formula & symmetry & case & functional & remark & result \\
\hline
m-zirconium oxide & - & Os dopant on a Zr site, charge +3, spin 1/2, about C1 symmetry, nucleus: Zr with 7 O at 2.04 to 2.30 Å, 3.48 Å from the atom with the most spin & PBEsol on HSE06 geometries & not checked against measurements & quadrupole coupling eQVzz/h of ⁹¹Zr -35.6 MHz \\
ordered Hf$_{0.5}$Zr$_{0.5}$O$_{2}$ & Pc, no. 7 & Ta dopant on a Hf site neighboring a F dopant on an O site, polar orthorhombic phase, Hf and Zr in alternate (001) planes, charge -1, spin 1/2, on the O site with 2 Hf and 2 Zr at a mean 2.19 Å, about C1 symmetry, nucleus: Zr with 6 O at 1.99 to 2.29 Å and 1 F at 2.33 Å, 3.88 Å from the atom with the most spin & r2SCAN on HSE06 geometries & not checked against measurements; this charge is never the stable one & quadrupole coupling eQVzz/h of ⁹¹Zr 26.0 MHz \\
corundum (aluminium oxide) & - & Zr dopant on an Al site neighboring a La dopant on an Al site, charge +2, spin 1/2, about C1 symmetry, nucleus: Zr with 6 O at 2.00 to 2.10 Å, part of the defect, 5.41 Å from the atom with the most spin & r2SCAN on HSE06 geometries & - & quadrupole coupling eQVzz/h of ⁹¹Zr -29.8 MHz; net spin on the atom (in its Voronoi cell) 0.000 electrons \\
zircon-type ZrSiO$_{4}$ & - & Zr-site vacancy, charge -1, spin 1/2, about C1 symmetry, nucleus: Zr with 8 O at 1.98 to 2.38 Å, 2.38 Å from the atom with the most spin & DD-PBE0 on HSE06 geometries & this charge is never the stable one; the state is in doubt & quadrupole coupling eQVzz/h of ⁹¹Zr -48.9 MHz; net spin on the atom (in its Voronoi cell) -0.009 electrons \\